amorphous InGaZnO₄ (a-InGaZnO₄), Zn atom (with a share of the trapped electrons; neighbours O at 2.08, 2.15, 2.22 and 2.23 Å; nearest metal In at 2.56 Å; 4.61 Å from the defect) at interstitial H (charge -1; as a hydroxyl; nearest metals Ga at 2.3 Å, In at 2.4 Å, Ga at 2.4 Å, Ga at 2.6 Å and In at 3.0 Å); HSE06 on r2SCAN geometries (remark: such values missed their lab check; a learned potential made the glass; metals trap two of the electrons, and in HSE06 such forms are almost never as stable as charge +1; includes a lasting rearrangement of the glass); quadrupole coupling C_Q of ⁶⁷Zn: -13.3 MHz; field-gradient asymmetry η: 0.05
amorphous In-Ga-Zn oxide (In:Ga:Zn = 2:1:3), Zn atom (bonded to 4 O; to 5 O without the defect; 3.77 Å from the defect) at interstitial H (charge +1; as a hydroxyl; nearest metals Zn at 2.3 Å, In at 2.3 Å, Zn at 2.4 Å, Ga at 2.7 Å and Zn at 3.0 Å); DFT (r2SCAN) (remark: such values missed their lab check; a learned potential made the glass); quadrupole coupling C_Q of ⁶⁷Zn: -22.7 MHz; field-gradient asymmetry η: 0.85
amorphous In-Ga-Zn oxide (In:Ga:Zn = 4:2:3), Zn atom (neighbours O at 1.95, 1.99, 2.01 and 2.19 Å; nearest metal Zn at 2.77 Å; 2.56 Å from the defect) at an O vacancy (charge +2; the missing O was bonded to 2 In, 1 Ga and 1 Zn; nearest metals Ga at 2.0 Å, In at 2.1 Å, In at 2.5 Å, Zn at 2.6 Å and Zn at 3.2 Å); DFT (r2SCAN) (remark: such values missed their lab check; a learned potential made the glass); quadrupole coupling C_Q of ⁶⁷Zn: 32.6 MHz; field-gradient asymmetry η: 0.53
In-Ga-Zn oxide (amorphous, 1:1:4 metal atomic ratio), Zn atom (bonded to 4 O; 3.82 Å from the defect) at interstitial H (charge -1; as a hydroxyl; nearest metals Ga at 2.5 Å, Zn at 2.7 Å, In at 2.8 Å, Ga at 3.4 Å and Zn at 3.6 Å); HSE06 on r2SCAN geometries (remark: such values missed their lab check; a learned potential made the glass; metals trap two of the electrons, and in HSE06 such forms are almost never as stable as charge +1; includes a lasting rearrangement of the glass; the sign means little, as η is near 1); quadrupole coupling C_Q of ⁶⁷Zn: 25.6 MHz
In-Ga-Zn oxide (amorphous, 1:3:2 metal atomic ratio), Zn atom (bonded to 5 O; to 6 O without the defect; 2.04 Å from the defect) at an O vacancy (charge 0; the missing O was bonded to 1 Ga and 3 Zn; nearest metals Zn at 1.4 Å, Ga at 1.6 Å, Zn at 2.0 Å, Zn at 2.0 Å and Ga at 3.1 Å); LAK on r2SCAN geometries (remark: such values missed their lab check; a learned potential made the glass; the sign means little, as η is near 1); quadrupole coupling C_Q of ⁶⁷Zn: 12.8 MHz
amorphous indium-zinc oxide (1:3 In:Zn), Zn atom (bonded to 4 O; 2.65 Å from the defect) at interstitial H (charge -1; as H on metal; nearest metals Zn at 1.7 Å, Zn at 1.7 Å, Zn at 2.6 Å, Zn at 2.6 Å and Zn at 2.7 Å); HSE06 on r2SCAN geometries (remark: such values missed their lab check; a learned potential made the glass; usually not the lowest form at this charge); quadrupole coupling C_Q of ⁶⁷Zn: 28.2 MHz
amorphous gallium-zinc oxide (1:1 Ga:Zn), Zn atom (bonded to 4 O; 3.44 Å from the defect) at an O vacancy holding two H (charge 0; as two H on metals; the missing O was bonded to 2 Ga and 2 Zn; nearest metals Ga at 1.9 Å, Zn at 2.3 Å, Zn at 2.7 Å, Zn at 3.0 Å and Ga at 3.0 Å); DFT (r2SCAN) (remark: such values missed their lab check; a learned potential made the glass); quadrupole coupling C_Q of ⁶⁷Zn: -17.0 MHz; field-gradient asymmetry η: 0.71
amorphous In-Ga-Zn oxide (In:Ga:Zn = 5:1:6), Zn atom (bonded to 4 O; 3.59 Å from the defect) at interstitial H (charge -1; as H on metal; nearest metals Zn at 1.7 Å, Zn at 1.8 Å, Zn at 2.7 Å, Zn at 3.1 Å and Zn at 3.2 Å); LAK on r2SCAN geometries (remark: such values missed their lab check; a learned potential made the glass; usually not the lowest form at this charge); quadrupole coupling C_Q of ⁶⁷Zn: 19.1 MHz
amorphous gallium-zinc oxide (1:2 Ga:Zn), Zn atom (bonded to 4 O; 2.59 Å from the defect) at an O vacancy (charge 0; the missing O was bonded to 2 Ga and 2 Zn; nearest metals Ga at 1.6 Å, Ga at 1.7 Å, Zn at 2.6 Å, Zn at 2.8 Å and Zn at 3.3 Å); HSE06 on r2SCAN geometries (remark: such values missed their lab check; a learned potential made the glass; includes a lasting rearrangement of the glass); quadrupole coupling C_Q of ⁶⁷Zn: 28.3 MHz
amorphous In-Zn oxide (In:Zn = 1:5), Zn atom (bonded to 4 O; 2.52 Å from the defect) at interstitial H (charge +1; as a hydroxyl; nearest metals Zn at 2.5 Å, Zn at 2.5 Å, Zn at 2.5 Å, Zn at 2.6 Å and Zn at 2.7 Å); LAK on r2SCAN geometries (remark: such values missed their lab check; a learned potential made the glass); quadrupole coupling C_Q of ⁶⁷Zn: 11.0 MHz
In-Ga-Zn oxide (amorphous, 5:1:3 metal atomic ratio), Zn atom (bonded to 4 O; 2.80 Å from the defect) at interstitial H (charge -1; as H on metal; nearest metals In at 1.8 Å, Ga at 2.0 Å, Ga at 2.6 Å, Zn at 2.8 Å and In at 3.4 Å); DFT (r2SCAN) (remark: such values missed their lab check; a learned potential made the glass; usually not the lowest form at this charge); quadrupole coupling C_Q of ⁶⁷Zn: 32.9 MHz; field-gradient asymmetry η: 0.40
amorphous indium-zinc oxide (1:1 In:Zn), Zn atom (bonded to 4 O; 2.92 Å from the defect) at interstitial H (charge -1; as H on metal; nearest metals In at 1.8 Å, Zn at 2.3 Å, Zn at 2.7 Å, Zn at 2.9 Å and Zn at 3.0 Å); DFT (r2SCAN) (remark: such values missed their lab check; a learned potential made the glass; usually not the lowest form at this charge; includes a lasting rearrangement of the glass); quadrupole coupling C_Q of ⁶⁷Zn: 25.5 MHz; field-gradient asymmetry η: 0.69
In-Ga-Zn oxide (amorphous, 2:2:1 metal atomic ratio), Zn atom (neighbours O at 2.02, 2.15, 2.18, 2.19 and 2.29 Å; H at 1.76 Å; nearest metal Ga at 3.05 Å; 1.76 Å from the defect) at interstitial H (charge -1; as H on metal; nearest metals Zn at 1.8 Å, In at 1.8 Å, Ga at 2.5 Å, Ga at 3.1 Å and In at 3.2 Å); HSE06 on r2SCAN geometries (remark: such values missed their lab check; a learned potential made the glass; usually not the lowest form at this charge); quadrupole coupling C_Q of ⁶⁷Zn: -12.0 MHz; field-gradient asymmetry η: 0.55
amorphous In-Ga-Zn oxide (In:Ga:Zn = 1:1:2), Zn atom (bonded to 5 O; 2.64 Å from the defect) at interstitial H (charge +1; as a hydroxyl; nearest metals Zn at 2.4 Å, Zn at 2.6 Å, Zn at 2.9 Å, In at 2.9 Å and In at 3.4 Å); DFT (r2SCAN) (remark: such values missed their lab check; a learned potential made the glass); quadrupole coupling C_Q of ⁶⁷Zn: 21.1 MHz; field-gradient asymmetry η: 0.26
In-Ga-Zn oxide (amorphous, 3:1:1 metal atomic ratio), Zn atom (bonded to 4 O at 1.95 to 2.04 Å), pristine structure from quench run 4; LAK on r2SCAN geometries (remark: such values missed their lab check; a learned potential made the glass); quadrupole coupling C_Q of ⁶⁷Zn: -14.5 MHz
In-Ga-Zn oxide (amorphous, 1:2:1 metal atomic ratio), Zn atom (neighbours O at 1.91, 1.94 and 2.18 Å; H at 1.61 Å; nearest metal Ga at 3.14 Å; 1.61 Å from the defect) at interstitial H (charge -1; as H on metal; nearest metals Zn at 1.6 Å, In at 1.9 Å, Ga at 2.8 Å, In at 2.9 Å and In at 2.9 Å); HSE06 on r2SCAN geometries (remark: such values missed their lab check; a learned potential made the glass; usually not the lowest form at this charge); quadrupole coupling C_Q of ⁶⁷Zn: 25.0 MHz; field-gradient asymmetry η: 0.33
amorphous Ga-Zn oxide (Ga:Zn = 1:5), Zn atom (bonded to 4 O; 3.94 Å from the defect) at an O vacancy holding one H (charge -1; as H on metal; the missing O was bonded to 4 Zn; nearest metals Zn at 1.7 Å, Zn at 2.1 Å, Zn at 2.2 Å, Zn at 2.7 Å and Ga at 3.1 Å); HSE06 on r2SCAN geometries (remark: such values missed their lab check; a learned potential made the glass; it may ionize in a larger cell; metals trap two of the electrons, and in HSE06 such forms are almost never as stable as charge +1); quadrupole coupling C_Q of ⁶⁷Zn: -30.6 MHz
amorphous In-Ga-Zn oxide (In:Ga:Zn = 3:1:2), Zn atom (bonded to 4 O at 1.87 to 2.02 Å), defect-free, quenched sample 2; DFT (r2SCAN) (remark: such values missed their lab check; a learned potential made the glass); quadrupole coupling C_Q of ⁶⁷Zn: -30.4 MHz; field-gradient asymmetry η: 0.87
amorphous indium-zinc oxide (2:1 In:Zn), Zn atom (bonded to 4 O; to 5 O without the defect; 3.62 Å from the defect) at interstitial H (charge -1; as H on metal; nearest metals Zn at 1.6 Å, In at 2.1 Å, In at 3.1 Å, In at 3.6 Å and Zn at 3.6 Å); LAK on r2SCAN geometries (remark: such values missed their lab check; a learned potential made the glass; usually not the lowest form at this charge); quadrupole coupling C_Q of ⁶⁷Zn: 31.7 MHz
In-Ga-Zn oxide (amorphous, 1:3:6 metal atomic ratio), Zn atom (bonded to 4 O; 2.51 Å from the defect) at interstitial H (charge -1; as a hydroxyl; nearest metals Zn at 2.5 Å, Zn at 2.6 Å, In at 2.7 Å, Ga at 3.0 Å and Zn at 3.0 Å); LAK on r2SCAN geometries (remark: such values missed their lab check; a learned potential made the glass; it may ionize in a larger cell; metals trap two of the electrons, and in HSE06 such forms are almost never as stable as charge +1; includes a lasting rearrangement of the glass); quadrupole coupling C_Q of ⁶⁷Zn: 26.4 MHz
amorphous In-Ga-Zn oxide (In:Ga:Zn = 10:1:1), Zn atom (with a share of the trapped electrons; neighbours O at 1.91 and 1.93 Å; nearest metal In at 2.57 Å; 4.62 Å from the defect) at interstitial H (charge -1; as a hydroxyl; nearest metals In at 2.6 Å, Ga at 2.6 Å, Ga at 2.8 Å, In at 2.8 Å and In at 3.1 Å); HSE06 on r2SCAN geometries (remark: such values missed their lab check; a learned potential made the glass; it may ionize in a larger cell; metals trap two of the electrons, and in HSE06 such forms are almost never as stable as charge +1; includes a lasting rearrangement of the glass); quadrupole coupling C_Q of ⁶⁷Zn: 45.1 MHz; field-gradient asymmetry η: 0.34
amorphous indium-zinc oxide (1:2 In:Zn), Zn atom (bonded to 5 O; 2.98 Å from the defect) at interstitial H (charge +1; as a hydroxyl; nearest metals Zn at 2.5 Å, Zn at 2.6 Å, In at 2.6 Å, In at 2.6 Å and Zn at 2.8 Å); LAK on r2SCAN geometries (remark: such values missed their lab check; a learned potential made the glass); quadrupole coupling C_Q of ⁶⁷Zn: -16.3 MHz